Formula & Symmetry & System & Method & Result \\
\hline
ThFe & P2$_1$/m, No. 11 & - & DFT (PBEsol) & net moment 0.00 μB/atom \\
As$_2$TeS$_2$ & Cc, No. 9 & - & hybrid DFT (HSE06) & calculated band gap 0.93 eV \\
Sc$_2$MnCo$_3$ & P6$_3$/mmc, No. 194 & (0001)-oriented surface & r²SCAN+rVV10 & work function 3.15 eV \\
SnVO$_2$ & P2$_1$/c, No. 14 & - & PET-OMat, harmonic, on a structure that the potential relaxed and DFT didn't & lowest optical phonon at Γ (negative if imaginary) by a learned potential 9 cm⁻¹; highest phonon at Γ without the LO shift by a learned potential 646 cm⁻¹; lowest phonon among the waves that double the cell (negative if imaginary) by a learned potential 1 cm⁻¹; most imaginary phonon (negative, or 0 if there is none) by a learned potential 0 cm⁻¹; top of the phonon spectrum by a learned potential 655 cm⁻¹; mean phonon frequency by a learned potential 290 cm⁻¹ \\
MnSi$_2$P$_4$ & Cm, No. 8 & - & DFT (PBEsol) & bulk modulus 118 GPa \\
Ca$_2$Gd$_2$O$_5$ & Cmcm, No. 63 & - & DFT (r2SCAN) & calculated band gap 3.72 eV \\
GaC$_3$N$_5$ & Pm, No. 6 & - & r²SCAN+rVV10 & volume 14.0 Å³/atom \\
MnFe$_2$IrB$_2$ & I4$_1$md, No. 109 & (114)-oriented surface & DFT (r2SCAN) & surface energy 2.36 J/m2 \\
CsFeO$_2$ & P2$_1$2$_1$2$_1$, No. 19 & - & r²SCAN+U & calculated band gap 3.65 eV \\
GdCu3O3 & Pnna & - & DFT (r2SCAN) & net moment 0.00 μB/atom \\
Cu$_2$NiCl$_6$ & C2/m, No. 12 & - & r²SCAN+U & density 3.36 g/cm³; energy above competing phases 26 meV/atom \\
Nb2V3Ge & R-3m & - & DFT (PBEsol) & volume 14.6 Å³/atom \\
Mg$_7$Zn$_2$Fe$_{21}$O$_{39}$N & P1, No. 1 & - & DFT (r2SCAN) & bulk modulus 176 GPa \\
Gd3In5O12 & P31m & - & DFT (r2SCAN) & bulk modulus 157 GPa \\
Mn$_2$CuAl & C2/m, No. 12 & - & DFT (r2SCAN) & energy of formation -0.17 eV/atom \\
Hf$_2$Sb & Pnnm, No. 58 & - & DFT (r2SCAN) & volume 22.3 Å³/atom \\